We ran ωB97X-D3(BJ) on the transition state of the gas-phase ligand exchange ReF6 + SiH2Cl2 → ReClF5 + SiH2ClF (doublet path) and found that its Re-F distance (breaking bond) is 2.13 Å, its Re-F Mayer bond order (breaking bond) is 0.41, its Si-Cl distance (breaking bond) is 2.37 Å, its Si-Cl Mayer bond order (breaking bond) is 0.59, its Re-Cl distance (forming bond) is 2.44 Å and its Re-Cl Mayer bond order (forming bond) is 0.71.
When the aqueous cleavage of the Si-C bond of Si(OH)F2-CH2SiH3 (a cluster model of SiC or SiCO) by two HF (3 further explicit waters, etchant at 1 mol/L, its parts already together, associative path) is calculated with DLPNO-CCSD(T)/CBS//B3LYP-D4 plus ωB97M-V/SMD solvation (remark: this method missed its lab check), the Gibbs energy of the product complex relative to the separated reactants (25 °C) is -89.3 kJ/mol.